First-principles data

At the r²SCAN level, orthorhombic Al<sub>2</sub>AuSr [Cmcm] shows an unsigned quadrupole coupling constant (QCC) of Al of 7.40 MHz and a highest-frequency Al NQR line of 2.21 MHz.
At the r²SCAN level, hexagonal Ga<sub>3</sub>IrSc<sub>3</sub>Ge<sub>2</sub> [P-62m] shows an imaginary part of the dielectric constant due to interband transitions at 0.5 eV of 23, an imaginary part of the dielectric constant due to interband transitions at 0.75 eV of 6.5, an imaginary part of the dielectric constant due to interband transitions at 1 eV of 7.4, an imaginary part of the dielectric constant due to interband transitions at 1.25 eV of 21, an imaginary part of the dielectric constant due to interband transitions at 1.5 eV of 18 and an imaginary part of the dielectric constant due to interband transitions at 2 eV of 21.
According to r²SCAN, rhombohedral Sc<sub>8</sub>As<sub>3</sub>PS<sub>3</sub> [R-3m] has a principal component of the electric field gradient at the sulfur site of 0.94 ×10²¹ V/m², a (V<sub>xx</sub> − V<sub>yy</sub>)/V<sub>zz</sub> at the S site of 0.09, an unsigned quadrupole coupling constant (QCC) of S of 1.58 MHz and a highest-frequency S NQR line of 0.791 MHz.
According to r²SCAN, Y2Au4GaAl3 [P-4m2] has a single-crystal elastic constant C11 of 161 GPa, a single-crystal elastic constant C12 of 72.6 GPa, a single-crystal elastic constant C13 of 96.1 GPa, a single-crystal elastic constant C33 of 161 GPa, a single-crystal elastic constant C44 of 43.1 GPa and a single-crystal elastic constant C66 of 31.2 GPa.